Task: estimate the r2SCAN meta-GGA result for intermetallic Ba3Mg4 in No. 139.
Answer: 5p-projected electron count per Ba site in the occupied bands 6.0 and occupied Ba 5p band center relative to the Fermi level -14.52 eV

Q: What does r2SCAN meta-GGA give for WCr3B2 (tungsten chromium boride) in No. 42?
A: The ωp is 3.52 eV, the √⟨v_F²⟩ is 2.63 ×10⁵ m/s, the resistivity–mean free path product (ρλ) is 11.5 ×10⁻¹⁶ Ω m², the min. plasma freq. is 3.02 eV, the largest principal plasma frequency is 4.34 eV and the resistivity scaling figure of merit ρλ for the best axis is 7.61 ×10⁻¹⁶ Ω m².

Task: estimate the r2SCAN meta-GGA result for Mg2Pd8Se in Immm.
Answer: 4d-projected electron count per Pd site in the occupied bands 9.4, occupied Pd 4d band center relative to the Fermi level -2.63 eV, 4p-projected electron count per Se site in the occupied bands 4.2 and occupied Se 4p band center relative to the Fermi level -5.69 eV

Q: What does r²SCAN+rVV10 give for intermetallic Li2SrCaBi2 in No. 164?
A: The calculated electronic band gap is 0.6 eV.